Simulation summary

* ordered Ga0.75Al0.25N (P-43m): PET-OMat-S (machine-learned potential) directionally averaged lattice thermal conductivity κ_L at 300 K 108.5 W m⁻¹ K⁻¹, average lattice thermal conductivity of the isotopically pure crystal at 300 K 119.2 W m⁻¹ K⁻¹
* zincblende indium phosphide: DFT (r2SCAN) directionally averaged lattice thermal conductivity κ_L at 300 K 77.65 W m⁻¹ K⁻¹, average lattice thermal conductivity of the isotopically pure crystal at 300 K 78.51 W m⁻¹ K⁻¹ [lab value: thermal conductivity 70 W/(m K) (cubic)]